Computed values

Formula; Symmetry; System; Method; Remark; Result
FeNiB2; No. 26; double counting: fixed, bands: r2scan, kelvin: 600; r2SCAN+DMFT at 600 K with a fixed double counting, paramagnetic, with an assumed rate for phonons; -; ρ(T = 600 K) calculated within DMFT 211 uOhm cm
CaAl2C2; No. 62; -; r2SCAN meta-GGA; -; "volumetric mass density 3.11 g cm⁻³; signed distance to the hull of all other phases (positive above) 90 meV/atom; E_coh 5.16 eV/atom"
Zn3Be2S5; No. 5; -; HSE06 hybrid DFT; -; formation energy from the elements -1.04 eV/atom
SrMo2O7; P21/c; -; r2SCAN meta-GGA; -; magnetic moment 0.00 μB per atom
zirconium silicon selenide (ZrSiSe); No. 129; -; rev-vdW-DF2; -; magnetic moment 0.00 μB per atom
MgCu4P2; No. 136; wavelength: 633, thickness: 10; r2SCAN, from the optical spectrum; -; free-carrier plasma energy 3.16 eV
ZnAl2Zr7N11; No. 6; -; r2SCAN meta-GGA; -; average volume per atom 12.3 Å^3/atom
Al5Nb3O12; No. 176; -; r2SCAN meta-GGA; -; bulk modulus 200 GPa
LiNiAl2; No. 225; -; r2SCAN+rVV10; -; "modulus of elasticity in shear 82 GPa; Young's modulus of elasticity 200 GPa"
Hf3Cu4Si2(20-21) surface; No. 189; -; r2SCAN meta-GGA; -; E_vac − E_F 4.15 eV
Be2Fe2GeSiO8; No. 146; -; r2SCAN+U; the magnetic order is undecided; "maximum local moment m_max 3.34 μ_B; net magnetization 0.00 T; ferromagnetic stabilization energy relative to the lowest competing magnetic order -3 meV per magnetic atom"
Mg3Al8Si3P14; No. 6; -; DFT (PBEsol); -; magnetic moment 0.00 μB per atom
titanium trisulfide (TiS3); No. 11; temperature: 600, bands: hse06, doping: 21; Boltzmann transport at a constant relaxation time (r2SCAN's bands fitted to HSE06's, with spin-orbit coupling); -; "Seebeck coefficient at 600 K and a hole concentration of 10²¹ cm⁻³ in the constant relaxation time approximation 87 uV/K; inertial (conductivity) effective mass at 10²¹ holes/cm³ and 600 K 0.99 m₀; N_v*K* (p = 10²¹ cm⁻³, T = 600 K) 1.9; peak thermoelectric power factor (PF) for holes at 600 K with a constant relaxation time of 10 fs 17.4 μW/(cm K²); maximum p-type power factor along the best axis at 600 K (τ = 10 fs) 70.3 μW/(cm K²); thermoelectric power factor (PF) anisotropy ratio, best/worst axis, with hole doping optimised for the best axis (T = 600 K) 52.9"
NaAgIn2Se4; No. 166; -; r2SCAN meta-GGA; -; formation energy from the elements -0.74 eV/atom
Rh2Ir; No. 71; -; r2SCAN, from the Fermi surface; -; mean plasma frequency 8.41 eV
Na4Zn2SnGeS8; No. 1; -; r2SCAN+rVV10; -; formation energy from the elements -0.98 eV/atom
La2HPO2; No. 63; -; r2SCAN+D4; -; calculated minimum direct band gap 1.21 eV
Gd3YO6; Ia-3; -; r2SCAN meta-GGA; -; magnetic moment 0.00 μB per atom
SrGa4ThN6(130) surface; No. 8; -; DFT (PBEsol); may be polar; surface energy γ 1.38 J/m²
CuCdAuSiTe4; Pc; -; derived from AMSET without the carriers' screening of phonons (r2SCAN's bands fitted to HSE06's, with spin-orbit coupling), and from the phonons' Boltzmann equation (r2SCAN+rVV10); -; maximum figure of merit zT under electron doping at 300 K based on the computed lattice thermal conductivity 0.35
FeCo5Ga4; No. 123; -; r2SCAN meta-GGA; -; bulk modulus 186 GPa
HfTi3N5; No. 63; -; r2SCAN meta-GGA; -; "modulus of elasticity in shear 168 GPa; Young's modulus of elasticity 416 GPa"
Na2SnGeI3Br3(11-23) surface; No. 146; -; r2SCAN+rVV10; -; surface energy γ 0.20 J/m²
Mg3As2Te2Se4; No. 166; temperature: 600, bands: hse06, carriers: electrons, doping: 19; r2SCAN's bands fitted to HSE06's (with spin-orbit coupling); -; band-gap energy of the bands employed, from HSE06 with spin-orbit coupling (SOC) 1.28 eV